CH₃C(O)NCH₂* + O* → CH₃C(O)NCH* + OH* on Ru(10-15) by harmonic transition-state theory on rev-vdW-DF2 (remark: this method missed its lab check on barriers) => log10(k_f/s⁻¹) at 200 °C, per site at unit coverages -1.9, log10(k_f/s⁻¹) at 300 °C, per site at unit coverages 0.6, log10(k_f/s⁻¹) at 400 °C, per site at unit coverages 2.3, lg(k_rev/s⁻¹) at 300 °C, site-normalised, unit coverages 3.8
RhCl(CO)₂* + O* → RhCl(CO)* + CO₂* over Rh(111) at an O precoverage of 6.0 per nm², lateral cell area: 1.01 nm² by harmonic transition-state theory on rev-vdW-DF2 (remark: this method missed its lab check on clean surfaces' barriers; the layer rearranges into a higher form than its reference, and a lower one may exist; the barrier may be too low, as DFT didn't follow the whole path; may be too fast, as any rise to the separated fragments isn't counted) => log10(k_f/s⁻¹) at 200 °C, per site at unit coverages -0.5, log10(k_f/s⁻¹) at 300 °C, per site at unit coverages 1.9, log10(k_f/s⁻¹) at 400 °C, per site at unit coverages 3.5